Calculated properties

Crystal  Space group  System  Theory  Result
Ba15Ti24SnO64  Cm  -  r2SCAN meta-GGA  ρ 4.81 g cm⁻³; formation energy ΔEcp relative to the most competing phases 74 meV per atom; E_coh 6.43 eV per atom
Hf6Pd7Al16  Fm-3m  -  r2SCAN meta-GGA  K0 143 GPa
CaMgBi2  P4/nmm  -  r2SCAN+rVV10  net magnetization 0.0 μ_B/atom
Sr7In3N2 (1 1 0) surface  Cmmm  -  r2SCAN meta-GGA  surface energy per unit area 0.6 J/m2
Ba8Sr8Ti15GeO48  I4mm  -  r2SCANh  computed band gap Eg 3.1 eV
(C6H13N2)(H2AsO4)·H2O  P-1  -  HSE06 hybrid DFT  computed band gap Eg 5.6 eV
LaNi2Si  R-3m  (10-17) surface, no spin  r2SCAN meta-GGA  surface energy per unit area 1.4 J/m2
SrGaP  Pnma  -  HSE06 hybrid DFT  formation energy from the elements -0.9 eV per atom
YNbGe  P4/nmm  -  r2SCAN+rVV10  volume per atom 21 Å³ per atom
monoclinic Bi2O3 (1 0 -1) surface  -  -  r2SCAN+rVV10  surface energy per unit area 0.6 J/m2
delafossite CuFeO2  -  -  r2SCAN+U  computed Eg (direct) 1.53 eV
LiMn2F7  C2/c  -  r2SCAN+U  formation energy from the elements -2.9 eV per atom